Formula, Symmetry, Case, Method, Cell volume per atom [Å³ per atom]
Co4FeZr, "F-43m, No. 216", -1.2% isotropic strain within the (001) plane, r2SCAN, 12.7
ordered Hg0.5Mg0.5S, "R3m, No. 160", -, LAK, 25.0
Al6Cu2CoPt, "P3m1, No. 156", -, EAM (force field), 15.8
Br3F, "Cmc21, No. 36", at a pressure of 4 GPa, HSE06+D3, 23.4
Sn4AuPt2, "R-3m, No. 166", +1% isotropic strain within the (0001) plane, r2SCAN, 22.4
Al3Ag4, "I4mm, No. 107", +2.4% isotropic strain within the (001) plane, r2SCAN, 16.8
AgTl2Sb, "Amm2, No. 38", at a pressure of 0.5 GPa, PBEsol, 27.2
Cu2ScHfSi2, "P21/m, No. 11", -, r2SCAN, 15.3